DFT results

## a-InGaZnO4 (low density, 4.75 g/cc), O atom (bonded to 2 In and 1 Zn; 3.08 Å from the defect) at an O vacancy holding one H (charge +1; as H on metal; the missing O was bonded to 2 In and 1 Ga; nearest metals Ga at 1.7 Å, In at 2.0 Å, In at 2.4 Å, Ga at 3.3 Å and Zn at 3.8 Å)
r²SCAN results
remark: not checked against measurements; a learned potential made the glass; without the cell's charged background, about 0.2 eV higher per unit of positive charge; with the core hole its sign may differ
initial-state contribution to the O 1s binding energy shift from the average over O atoms in the defect-free film: 0.59 eV
defect-induced initial-state shift in the O 1s binding energy of the same atom: 0.26 eV

## atomic H adsorbed on α-cristobalite SiO2(101) with 4.9 OCH3 per nm², 0.61 adsorbates per nm²
HSE06-D3//r²SCAN+rVV10 results
remark: not checked against measurements; at best metastable, as a reacted form is lower in r2SCAN+rVV10
adsorbate binding energy E_b (more negative = stronger binding): -0.02 eV
energy of adsorption from half an isolated H2 molecule: 2.24 eV